Task: estimate the r2SCAN result for ordered LaZn₂Ga₀.₅Al₁.₅ [P4̄m2, tetragonal].
Answer: volume-specific absorption cross-section σ_abs/V of a small sphere in H₂O (400–700 nm) 12 μm²/μm³ and volume-specific absorption cross-section σ_abs/V of a small sphere in H₂O (700–1350 nm) 5.1 μm²/μm³

Task: estimate the r²SCAN+U+rVV10 result for C₆H₁₂MnO₁₄P₂ [P1̄, triclinic].
Answer: electric field gradient Vzz at Mn 4.10 ×10²¹ V/m², ηQ(Mn) 0.39, absolute value of eQV_zz/h at the manganese nucleus 32.7 MHz, highest ν_NQR(Mn) 9.55 MHz, electric field gradient Vzz at P -5.49 ×10²¹ V/m² and ηQ(P) 0.88

Q: What does r2SCAN give for Ba₂Pd₆CuSb (barium palladium copper antimonide) [C2/m, monoclinic]?
A: The real part of the dielectric constant at a wavelength of 633 nm is 2.1 and the imaginary part of the dielectric function at 633 nm is 19.

Task: estimate the r²SCAN+rVV10 result for Sb₂AsP [Pm, monoclinic].
Answer: L* value 84, CIE a* 1, color parameter b* -4 and chroma C* 4

Q: What does r2SCAN give for Sr2NiRh2 [Cmce]?
A: The d ln μ/d ln V of the magnetic moment μ is 2.35 and the bulk modulus of elasticity is 67.0 GPa.

Task: estimate the r2SCAN result for ScIn [Cmcm].
Answer: Sc 3d orbital occupancy per atom 1.8, DOS-weighted average of E − EF over occupied Sc 3d states -1.14 eV, In 5s orbital occupancy per atom 1.1, DOS-weighted average of E − EF over occupied In 5s states -5.81 eV, In 5p orbital occupancy per atom 2.5 and DOS-weighted average of E − EF over occupied In 5p states -2.50 eV

Task: estimate the r2SCAN result for Y₆CoSe₅ (yttrium cobalt selenide) [C2/m, monoclinic].
Answer: 46 component of the elastic stiffness tensor in Voigt notation 10.4 GPa

Q: What does r2SCAN give for Ce₂Al₃Ge₄ (cerium aluminum germanide) [Cmce, orthorhombic]?
A: The heat of formation is -0.52 eV atom⁻¹.